Simulation summary

Q: What does r²SCAN+D4 give for Mg3Zn3S2Se2Te2 (P1) (remark: doubtful)?
A: The direction-averaged hole mass mh (harmonic mean) is 0.594 mₑ.

Task: estimate the DFT-PBEsol result for Nb5WC3 (P3m1, #156).
Answer: volume per atom 13.5 Å3/atom

Q: What does DFT-HSE06 give for BaAsO3 (Fm-3m, #225) (remark: doubtful: two programs disagree under PBEsol)?
A: The softest optical mode frequency at q = 0 (negative if unstable) is -243.4 1/cm.

Task: estimate the SevenNet-0 (machine-learned potential) result for IrRhIn2 (P4/mmm, #123).
Answer: bulk modulus 168 GPa